| Compound | Symmetry | System | Theory | Remark | Result |
|---|---|---|---|---|---|
| 4H-SiC | - | vanadium incorporated on the silicon sublattice neighboring chlorine incorporated on the carbon sublattice, 4H polytype, charge 0, spin 1, on the quasi-cubic site of C and the quasi-cubic site of Si, about Cs symmetry, nucleus: Si with 4 C at 1.84 to 1.93 Å, 2.7 Å from the atom with the most spin, mean of 2 alike | r2SCAN on HSE06 geometries | - | spin density integrated over the atom's Voronoi cell 0.018 electrons |
| cubic Y2O3 | Ia-3 | Cu on Y's site, charge 0, spin 1, on the Y site with 6 O at a mean 2.28 Å, about S6 symmetry, nucleus: Y with 6 O at 2.25 to 2.32 Å, 3.44 Å from the atom with the most spin, mean of 6 alike | DD-PBE0 on HSE06 geometries | - | spin density integrated over the atom's Voronoi cell -0.002 electrons |
| zincblende GaAs | #216 | H_i-O_As pair, charge +1, spin 1/2, about Cs symmetry, nucleus: Ga with 4 As at 2.45 Å, 3.93 Å from the atom with the most spin, mean of 2 alike | HSE | this charge is never the stable one | spin density integrated over the atom's Voronoi cell 0.022 electrons; s-orbital spin population in the atom's PAW sphere 0.005 electrons; p contribution to the site's PAW-sphere spin magnetisation 0.011 electrons; d-orbital spin population in the atom's PAW sphere 0.003 electrons |
| zinc-blende InP | F-43m | P on In's site, charge +1, spin 1/2, about C3v symmetry, nucleus: P with 3 In at 2.56 to 2.57 Å and 1 P at 2.61 Å, with the most spin | r2SCAN on HSE06 geometries | its structure isn't quite that of the measured centre | spin density integrated over the atom's Voronoi cell 0.350 electrons |
| monoclinic HfO2 | #14 | Ti_Hf-Mg_Hf pair, charge -1, spin 1/2, about C1 symmetry, nucleus: Hf with 7 O at 2.03 to 2.23 Å, 2.17 Å from the atom with the most spin | DD-PBE0 on HSE06 geometries | this charge is never the stable one | spin density integrated over the atom's Voronoi cell -0.011 electrons |
| rutile SnO2 | - | N_O-Ga_Sn pair, charge -1, spin 1/2, about C2v symmetry, nucleus: Sn with 6 O at 2.04 to 2.07 Å, 4.76 Å from the atom with the most spin | PBEsol on HSE06 geometries | - | spin density integrated over the atom's Voronoi cell -0.001 electrons |
| monoclinic ZrO2 | - | F_O-C_O pair, charge 0, spin 1/2, on the O site with 4 Zr at a mean 2.21 Å and the O site with 3 Zr at a mean 2.09 Å, about C1 symmetry, nucleus: Zr with 5 O at 2.03 to 2.30 Å, 1 C at 2.20 Å and 1 F at 2.35 Å, 2.2 Å from the atom with the most spin | HSE | this charge is never the stable one | spin density integrated over the atom's Voronoi cell 0.033 electrons; s-orbital spin population in the atom's PAW sphere 0.005 electrons; p contribution to the site's PAW-sphere spin magnetisation 0.003 electrons; d-orbital spin population in the atom's PAW sphere 0.018 electrons; f-projected spin magnetization within the atom's PAW sphere 0.001 electrons |
| corundum (Al2O3) | - | Zn_Al-C_Al pair, charge +2, spin 1, about C1 symmetry, nucleus: Zn with 5 O at 1.92 to 2.12 Å, part of the defect, 1.96 Å from the atom with the most spin | r2SCAN on HSE06 geometries | - | spin density integrated over the atom's Voronoi cell 0.046 electrons |
| InGaZnO4 | #10 | Zn_Ga-W_In pair, Ga and Zn ordered in rows, charge +1, spin 1/2, on the In site with 6 O at a mean 2.19 Å, about C1 symmetry, nucleus: W with 6 O at 1.87 to 2.07 Å, part of the defect and with the most spin | DD-PBE0 on HSE06 geometries | - | spin density integrated over the atom's Voronoi cell 0.766 electrons |
| zircon-type HfSiO4 | - | La_Hf-Al_Si pair, charge -1, spin 1/2, about C1 symmetry, nucleus: La with 8 O at 2.30 to 2.48 Å, part of the defect, 4.8 Å from the atom with the most spin | r2SCAN on HSE06 geometries | - | spin density integrated over the atom's Voronoi cell 0.009 electrons |
| beta-Ga2O3 | - | Zn_Ga-Fe_Ga pair, charge +1, spin 3/2, on the Ga site with 4 O at a mean 1.84 Å and the Ga site with 6 O at a mean 2.00 Å, about C1 symmetry, nucleus: Ga with 6 O at 1.91 to 2.16 Å, 3.09 Å from the atom with the most spin | HSE | the ground state is unsure | spin density integrated over the atom's Voronoi cell 0.006 electrons; s-orbital spin population in the atom's PAW sphere 0.002 electrons; p contribution to the site's PAW-sphere spin magnetisation 0.004 electrons; d-orbital spin population in the atom's PAW sphere 0.002 electrons |
| bixbyite In2O3 | Ia-3 | Mg on In's site next to Si on In's site, charge +1, spin 1/2, on the In site with 6 O at a mean 2.18 Å and the In site with 6 O at a mean 2.19 Å, about C1 symmetry, nucleus: Si with 4 O at 1.66 to 1.70 Å, part of the defect, 2.81 Å from the atom with the most spin | HSE | a lower, rearranged state exists | spin density integrated over the atom's Voronoi cell -0.005 electrons; p contribution to the site's PAW-sphere spin magnetisation -0.002 electrons; d-orbital spin population in the atom's PAW sphere -0.001 electrons |
| wurtzite AlN | P63mc | C on N's site next to O on N's site, charge -1, spin 1/2, about Cs symmetry, nucleus: C with 4 Al at 1.89 to 1.90 Å, part of the defect, 3.57 Å from the atom with the most spin | HSE | this charge is never the stable one | spin density integrated over the atom's Voronoi cell 0.004 electrons; s-orbital spin population in the atom's PAW sphere 0.001 electrons; p contribution to the site's PAW-sphere spin magnetisation 0.001 electrons |
| diamond cubic Si | #227 | Li_i-Zn_Si pair, charge 0, spin 1/2, about C1 symmetry, nucleus: Si with 4 Si at 2.36 to 2.37 Å, 3.82 Å from the atom with the most spin | HSE | probably depends on the cell's size | spin density integrated over the atom's Voronoi cell 0.032 electrons; s-orbital spin population in the atom's PAW sphere 0.001 electrons; p contribution to the site's PAW-sphere spin magnetisation 0.014 electrons; d-orbital spin population in the atom's PAW sphere 0.001 electrons |
| β-Si3N4 | #176 | Hf_Si-Ge_Si pair, charge -1, spin 1/2, about C1 symmetry, nucleus: Si with 4 N at 1.72 to 1.74 Å, 4.61 Å from the atom with the most spin | PBEsol on HSE06 geometries | this charge is never the stable one | spin density integrated over the atom's Voronoi cell 0.021 electrons |
| zincblende Si0.5Ge0.5 | #216 | Co_Si, an ordered alloy, charge -2, spin 3/2, about Td symmetry, nucleus: Co with 4 Ge at 2.36 Å, part of the defect and with the most spin | DD-PBE0 on HSE06 geometries | - | spin density integrated over the atom's Voronoi cell 2.104 electrons |